Calculated properties

compound & space group & theory & electron band mass [m_e] \\
\hline
Na$_2$UHfN$_4$ & P2/m, no. 10 & r²SCAN & 2.60 \\
LiTlAg$_2$Br$_6$ & R3, no. 146 & r2SCAN+rVV10 & 0.43 \\